Simulation summary

We ran ωB97M-V without VV10//ωB97X-D3(BJ) on gaseous RhBr4 (name: rhodium tetrabromide) and found that its electric dipole moment is 0.01 D.
When gaseous RhH(C2H4)(SiH3)Cp is calculated with ωB97X-D3(BJ), the electric dipole moment is 2.69 D.
When gaseous Ir(SiH3)2(acac)(CO) (acac: acetylacetonate) is calculated with ωB97X-D3(BJ), the electric dipole moment is 5.02 D.
We ran PBE0-D3(BJ) on gaseous SnMe3(SH) and found that its molecular dipole moment is 2.43 D, its ε_HOMO is -6.83 eV, its calculated ΔE_HOMO-LUMO is 6.31 eV, its ZPE correction to the electronic energy is 307.0 kJ/mol, its standard entropy S° at 298 K is 429 J/(mol K) and its harmonic ν̃ of the most intense IR band is 788 cm-1.
We ran ωB97M-V without VV10//ωB97X-D3(BJ) on gaseous ZrCl (name: zirconium monochloride) (remark: a ground state's spin is unsure) and found that its electric dipole moment is 4.00 D.
When gaseous MoO2(acac)2 (acac: acetylacetonate) is calculated with PBE0-D3(BJ), the μ is 6.83 D, the ε_HOMO is -7.16 eV, the calculated E_LUMO − E_HOMO is 5.05 eV, the zero-point correction is 611.3 kJ/mol and the standard entropy S° at 298 K is 600 J/(mol K).
When gaseous SiH2I2 is calculated with ωB97X-D3(BJ), the electric dipole moment is 0.84 D.
When gaseous MoOCl2I is calculated with ωB97X-D3(BJ), the electric dipole moment is 0.31 D.